Calculated properties

Crystal  Case  Method  Remark  Result
HfO2:La,Gd (Pbcn, cation fractions 3.12% La and 3.12% Gd, compensating V_O on 1.56% of O sites)  cell and ions relaxed to zero stress, single Hf30LaGdO63 SQS cell  HSE06 on r2SCAN+rVV10 geometries  not checked against measurements; 4f levels left out  calculated energy band gap (counting any defect levels) 5.04 eV
Si-doped polar orthorhombic HfO2 (Pca2₁) with Si on 6.25% of cation sites  film constrained in plane to the (001) net of the polar phase, biaxially strained by -2%, own lowest-energy orientation, alloy modeled by one Hf30Si2O64 SQS  HSE06 on r2SCAN+rVV10 geometries  not checked against measurements  calculated energy band gap (counting any defect levels) 5.96 eV
rock salt Al0.83Sc0.17N with La on 8.33% of the cation sites  stress-free, one quasi-random Al36Sc8La4N48 cell  HSE06 on r2SCAN+rVV10 geometries  this method missed its lab check  calculated energy band gap (counting any defect levels) 2.52 eV
polar orthorhombic HfO2 (No. 29) with Sr on 6.25% of cation sites, filling adjacent cation planes perpendicular to the b axis one after another, and compensating vacancies on 3.12% of O sites  Hf30Sr2O62 simulation cell under stress-free conditions, homogeneous 180° switching through the Pbcm structure with oxygen crossing the metal-atom planes  HSE06 on r2SCAN+rVV10 geometries  -  calculated energy band gap (at the transition state) 4.19 eV
Na-Ga co-doped wurtzite ZnO with 4.17% Na and 4.17% Ga on the cation sites  cell and ions relaxed to zero stress, single Zn44Na2Ga2O48 SQS cell  HSE06 hybrid DFT  this method missed its lab check  calculated energy band gap (counting any defect levels) 2.48 eV
w-ZnO:Be with Be at 25% of cation sites  (0001) film, in-plane biaxial strain +3%, a single quasi-random Zn36Be12O48 configuration  HSE06 on r2SCAN+rVV10 geometries  this method missed its lab check  calculated energy band gap (counting any defect levels) 3.38 eV
w-GaN:Sc with Sc at 25% of cation sites  -3% biaxially strained (0001) film, disorder represented by a single Ga36Sc12N48 SQS, concerted polarization flip through the flat-layered hexagonal structure  HSE06 on r2SCAN+rVV10 geometries  -  calculated energy band gap (at the transition state) 3.09 eV
w-Al0.75Sc0.25N:La with La at 8.33% of cation sites  (0001)-oriented film at +3% biaxial strain, single Al32Sc12La4N48 special quasirandom structure, lowest unconstrained polarization-switching path found for 48 formula units  HSE06 on r2SCAN+rVV10 geometries  -  calculated energy band gap (at the transition state) 3.50 eV
polar orthorhombic (Pca21) Hf0.5Zr0.5O2 with Ga on 6.25% of the cation sites and compensating vacancies on 1.56% of the O sites  (001) film, in-plane biaxial strain -3%, a single quasi-random Hf15Zr15Ga2O63 configuration  DFT (PBEsol)  not checked against measurements  calculated energy band gap (counting any defect levels) 3.69 eV
hexagonal LaScO3 with 4H stacking  relaxed to zero stress, P31c symmetry  HSE06 on r2SCAN+rVV10 geometries  not checked against measurements; the 4H hexagonal cell's phonons weren't tested  calculated energy band gap 5.62 eV
polar orthorhombic (Pca21) ZrO2 with Sr on 3.12% of the cation sites and compensating vacancies on 1.56% of the O sites  (001) film, in-plane biaxial strain -1%, a single quasi-random Zr31SrO63 configuration  HSE06 on r2SCAN+rVV10 geometries  not checked against measurements  calculated energy band gap (counting any defect levels) 5.12 eV
polar orthorhombic (Pca21) Hf0.5Zr0.5O2 with Ni on 9.38% of the cation sites and compensating vacancies on 4.69% of the O sites  cell and ions relaxed to zero stress, single Zr15Hf14Ni3O61 SQS cell  HSE06 hybrid DFT  not checked against measurements  calculated energy band gap (counting any defect levels) 4.08 eV
anatase TiO2 with 2 In for Ti and 2 Cl for O in 8 formula units  lowest arrangement found, stress-free, space group Cm  DD-PBE0 on r2SCAN+rVV10 geometries  not checked against measurements; the anatase cell is probably only metastable  calculated energy band gap 4.76 eV
polar orthorhombic (Pca21) ZrO2 with Ca on 3.12% of the cation sites and compensating vacancies on 1.56% of the O sites  -2% biaxially strained (111) film, disorder represented by a single Zr31CaO63 SQS, concerted polarization flip along the tetragonal pathway  HSE06 on r2SCAN+rVV10 geometries  -  calculated energy band gap (at the transition state) 5.24 eV
HfO2 (polar orthorhombic, No. 29) doped with Gd and Nb on 12.5% and 12.5% of the cation sites respectively  cell and ions relaxed to zero stress, single Hf24Gd4Nb4O64 SQS cell  HSE06 hybrid DFT  not checked against measurements; 4f levels left out  calculated energy band gap (counting any defect levels) 4.70 eV
polar orthorhombic (Pca21) Hf0.5Zr0.5O2 with Ca on 6.25% of the cation sites and compensating vacancies on 3.12% of the O sites  (001) film, in-plane biaxial strain -2%, a single quasi-random Hf15Zr15Ca2O62 configuration  DFT (PBEsol)  not checked against measurements  calculated energy band gap (counting any defect levels) 3.60 eV
w-GaN:Gd with Gd at 8.33% of cation sites  (0001) film, in-plane biaxial strain +1%, a single quasi-random Ga44Gd4N48 configuration  HSE06 on r2SCAN+rVV10 geometries  this method missed its lab check; 4f levels left out  calculated energy band gap (counting any defect levels) 3.03 eV
anatase TiO2 with 6 Hf for Ti in 8 formula units  one quasi-random cell, stress-free, space group C2/m  HSE06 on r2SCAN+rVV10 geometries  not checked against measurements  calculated energy band gap 4.53 eV
ZrO2 (polar orthorhombic, No. 29) doped with Lu and Nb on 3.12% and 3.12% of the cation sites respectively  stress-free, single Zr30LuNbO64 special quasirandom structure, collective polarization reversal through the Pbcm intermediate with oxygen crossing the cation planes  HSE06 on r2SCAN+rVV10 geometries  -  calculated energy band gap (at the transition state) 4.80 eV
polar orthorhombic (Pca21) HfO2 with Zn on 9.38% of the cation sites and compensating vacancies on 4.69% of the O sites  cell and ions relaxed to zero stress, single Hf29Zn3O61 SQS cell  HSE06 hybrid DFT  not checked against measurements  calculated energy band gap (counting any defect levels) 5.09 eV
B3-type Al0.67Sc0.33N with Gd at 12.5% cation-site occupancy  cell and ions relaxed to zero stress, single Al26Sc16Gd6N48 SQS cell  DFT-LDA  the same calculation in HSE06 missed its lab check; 4f levels left out  calculated energy band gap (counting any defect levels) 2.35 eV
zinc blende GaN with Er on 16.7% of the cation sites  stress-free, one quasi-random Ga40Er8N48 cell  r2SCAN+rVV10  the same calculation in HSE06 missed its lab check; 4f levels left out  calculated energy band gap (counting any defect levels) 2.28 eV
antipolar orthorhombic (Pbca) HfO2 with Ba on 3.12% of the cation sites and compensating vacancies on 1.56% of the O sites  clamped to the polar phase's (001) plane at 0% biaxial strain, in its own lowest orientation, one quasi-random Hf31BaO63 cell  r2SCAN+rVV10  not checked against measurements  calculated energy band gap (counting any defect levels) 4.67 eV
polar orthorhombic (Pca21) Hf0.5Zr0.5O2 with Ca on 3.12% of the cation sites and compensating vacancies on 1.56% of the O sites  film constrained in plane to the (001) net of the polar phase, biaxially strained by -3%, own lowest-energy orientation, alloy modeled by one Zr16Hf15CaO63 SQS  HSE06 on r2SCAN+rVV10 geometries  not checked against measurements  calculated energy band gap (counting any defect levels) 5.19 eV